Simulation summary

Task: estimate the WC result for Ti<sub>2</sub>WC<sub>2</sub>Si (P6<sub>3</sub>/mmc).
Answer: formation energy per atom -0.64 eV per atom

Task: estimate the PBEsol result for GaAlB2N4 (R3m).
Answer: formation energy per atom -0.84 eV per atom

Task: estimate the SevenNet-l3i5+D3(BJ) (machine-learned potential) result for rhombohedral In<sub>2</sub>ZnS<sub>4</sub>.
Answer: formation energy per atom -0.67 eV per atom

Task: estimate the LDA result for Ti3Se (R-3c).
Answer: formation energy per atom -0.29 eV per atom

Task: estimate the LDA result for ZrZn<sub>2</sub>O<sub>4</sub> (Pbam) (remark: doubtful: it includes the strain energy of another functional's geometry).
Answer: formation energy per atom -2.53 eV per atom

Task: estimate the vdW-DF3-opt2 result for SnGeTe<sub>3</sub> (P-31m).
Answer: formation energy per atom -0.14 eV per atom

Task: estimate the PBEsol result for CsSiSe3 (P-1).
Answer: formation energy per atom -0.75 eV per atom

Q: What does r²SCAN-L give for Zn<sub>2</sub>AuLaGe (Imm2) (remark: doubtful: it includes the strain energy of another functional's geometry)?
A: The formation energy per atom is -0.56 eV per atom.

Q: What does WC give for SnHgAg<sub>2</sub>Se<sub>4</sub> (I-42m) (remark: doubtful: it includes the strain energy of another functional's geometry)?
A: The formation energy per atom is -0.19 eV per atom.

Task: estimate the rVV10 result for Ti3TeSe (Cmcm).
Answer: formation energy per atom -0.67 eV per atom

Task: estimate the r²SCAN+D3(BJ) result for In4Se3S (Cm).
Answer: formation energy per atom -0.69 eV per atom

Task: estimate the PET-OMat-S (machine-learned potential) result for Ga<sub>2</sub>In<sub>5</sub>Sb<sub>7</sub> (I-4m2).
Answer: formation energy per atom -0.11 eV per atom

Q: What does PET-MAD-S 1.6 (machine-learned potential) give for BeMgCsI<sub>5</sub> (P1)?
A: The formation energy per atom is -1.31 eV per atom.

Q: What does PBEsol give for MoNbZr (Imma)?
A: The formation energy per atom is -0.07 eV per atom.

Q: What does PET-OMat-S (machine-learned potential) give for ordered Zr<sub>0.5</sub>Ti<sub>2.5</sub>WZn<sub>2</sub> (I4/mmm)?
A: The formation energy per atom is -0.17 eV per atom.

Task: estimate the HSE06 result for AlGa<sub>2</sub>BN<sub>4</sub> (P-42m).
Answer: formation energy per atom -0.75 eV per atom

Task: estimate the HSE06 result for Mo3Co (Pm-3n) (remark: doubtful).
Answer: formation energy per atom 0.15 eV per atom

Q: What does HSE06 give for Al2 Cd2 Ge1 N6 Si1 (P1, no. 1)?
A: The formation energy per atom is -0.71 eV per atom.

Q: What does PET-OMAD-S (machine-learned potential) give for Ga4As3P (P-43m)?
A: The formation energy per atom is -0.33 eV per atom.

Q: What does BEEF-vdW give for Au2ZnSnSe3S (Cm)?
A: The formation energy per atom is -0.25 eV per atom.

Q: What does r²SCAN+rVV10 give for ordered Rb<sub>0.5</sub>Na<sub>0.5</sub>IO<sub>3</sub> (Pm)?
A: The formation energy per atom is -1.06 eV per atom.

Task: estimate the r2SCAN result for Rb<sub>3</sub>FrBr<sub>4</sub> (Cmmm).
Answer: formation energy per atom -2.06 eV per atom

Q: What does HSE06 give for ZnBa<sub>2</sub>AsSb (P2<sub>1</sub>/m)?
A: The formation energy per atom is -1.04 eV per atom.

Task: estimate the HSE06 result for Zn<sub>6</sub>Pd<sub>3</sub>Nb<sub>2</sub>Zr (Imm2).
Answer: formation energy per atom -0.35 eV per atom